Calculated properties

clean Rh(111), ordered monolayer of the amine C8H19N (R-NH2 → RNH2*, R = octyl); BEEF-vdW on rev-vdW-DF2 geometries (remark: not checked against measurements; a small difference, which magnifies errors); reaction energy per added molecule (on going from 4.02 to 4.60 per nm², negative if favourable) -0.4 eV; reaction energy per added molecule (on going from 4.60 to 5.36 per nm², negative if favourable) -1.4 eV
clean Pt(111), ordered monolayer of the phosphonic acid C4H11O3P (R-PO(OH)2 → RPO3H* + ½ H2, R = butyl); BEEF-vdW on rev-vdW-DF2 geometries (remark: not checked against measurements; a small difference, which magnifies errors); reaction energy per added molecule (on going from 3.75 to 4.28 per nm², negative if favourable) 0.0 eV